First-principles data

ScNbSi (P4/nmm) by HSE06 hybrid DFT → density of states N(E) averaged over approximately E$_{F}$ ± 0.4 eV 0.632 states/eV per atom
stannite HgCu$_{2}$SiTe$_{4}$ (I$\bar{4}$2m), copper-site gold (Au$_{Cu}$), substituted fraction x = 1/8 by GAM → energy of substitution 0.01 eV
TaWS3Se (Cm), sheet, 1 layer by r²SCAN+D3(BJ) → mean nearest-neighbor separation 2.443 Å, vertical distance between the top and bottom atoms 3.252 Å, cell length a 3.291 Å, b 5.705 Å
ZrBe$_{2}$ (P6/mmm) by mTASK → density of states N(E) averaged over approximately E$_{F}$ ± 0.2 eV 0.499 states/eV per atom, mean magnitude of the group velocity on the Fermi surface 5.224 10⁵ m/s